First-principles data

r²SCAN gives an extra Co atom in amorphous SrTiO3 (charge 0, mean over cells' lowest sites) (remark: a learned potential made the glass) a net Bader charge of Co of 0.54 e and a net spin magnetization of 1 Bohr magnetons.

r²SCAN gives interstitially incorporated Co in amorphous As2Se3 (charge state q = 0, lowest-energy site per supercell, averaged over supercells) (remark: a learned potential made the glass; the guest binds to a flaw of the glass in some cells) a net Bader charge of Co of 0.60 e and a net spin magnetization of 2 Bohr magnetons.

r2SCAN on r2SCAN+rVV10 geometries gives a surface Co atom (bonded to 7 Si, and to Mo of the adsorbate; 0.7 Å below the adsorbate-free surface's top heavy atom) beside intact adsorbed MoCl5 on clean Si-Co-Si trilayer-terminated CoSi2(111) (areal coverage of 0.91 per square nanometer) (remark: at best metastable, as a reacted form is lower) a ground-state Bader charge of Co of -1.23 e, a Bader charge of Co with the core hole (hole charge included) of -0.93 e, a ground-state local spin moment of Co of 0.11 Bohr magnetons and a site-resolved Co spin moment after core-hole creation of 0.01 Bohr magnetons.

r²SCAN predicts that a single added Co atom in borophosphosilicate glass of composition B:P:Si = 3:2:14 (defect charge 0, ensemble average over cells) (remark: the glass is a bond-switching model) has a Bader charge of Co at the migration saddle point of 0.85 e, a total spin moment at the transition state (TS) of the hop of 3 Bohr magnetons, a first-neighbor distance of Co at the saddle point for migration of 1.99 Å and a deformation energy of the glass at the diffusion transition state of 4.44 eV.

r²SCAN gives interstitially incorporated Co in amorphous MgAl2O4 (charge state q = +1, lowest-energy site per supercell, averaged over supercells) (remark: a learned potential made the glass) a net Bader charge of Co of 0.71 e and a net spin magnetization of 2 Bohr magnetons.

r2SCAN on r2SCAN+rVV10 geometries predicts that a surface Co atom (bonded to 9 Co, and to 2 O of the adsorbate; 0.3 Å above the adsorbate-free surface's top heavy atom) beside the adsorbed product of the step O2 → O* + O* (O2 dissociates at its O-O bond) on Co(0001) (clean surface) (areal coverage of 1.19 per square nanometer) (remark: the product may have lower forms) has a ground-state Bader charge of Co of 0.50 e, a Bader charge of Co with the core hole (hole charge included) of 0.31 e, a ground-state local spin moment of Co of 1.96 Bohr magnetons and a site-resolved Co spin moment after core-hole creation of 0.59 Bohr magnetons.